First-principles data

* bare hexagonal La2O3(0001), surface O atom (bonded to 3 La, and to C of the adsorbate; 0.4 Å above the adsorbate-free surface's top heavy atom) beside intact adsorbed hexafluoroacetylacetone (enol), coverage 0.83 per nm²: HSE06 ΔSCF on r2SCAN+rVV10 geometries (remark: its lab check passed, but had no case like this; a little less sure, as it converged slowly) O 1s core ionization energy (relative to the vacuum level of the surface with no adsorbate, calibrated using one experimental peak) 535.75 eV